DFT results

## TaRuB [Pmma], (001) facet
r²SCAN+rVV10 results
work function: 4.94 eV

## Cu3HgTe2 [C2/m], (20-5) surface
r²SCAN+rVV10 results
work function: 4.99 eV

## CuAu-I-type platinum manganese, (110) facet
r²SCAN results
work function: 4.48 eV

## La3Ni4P4 [Immm], (013) surface, no spin
r²SCAN results
work function: 2.69 eV

## Er₂Ni₂Au [Cmmm], (010) facet, spin-paired calculation
r²SCAN results
work function: 4.08 eV

## BaPdSi [P2₁3], (401) facet
r²SCAN results
work function: 2.96 eV

## La₂Ni₂Ag [Cmmm], (061) facet, spin-paired calculation
r²SCAN results
work function: 2.79 eV

## Zr₂ZnGa₂ [P4/mbm], (310) facet
r²SCAN results
work function: 4.17 eV

## Zr₂CuSb₃ [P4̄m2], (001) facet
r²SCAN+rVV10 results
work function: 4.71 eV

## NbSi [Cmcm], (010) facet
r²SCAN results
work function: 4.56 eV

## rock-salt scandium phosphide, (100) facet
r²SCAN results
work function: 4.42 eV

## Fe₈Ga [I4/mmm], (301) facet
r²SCAN results
work function: 4.78 eV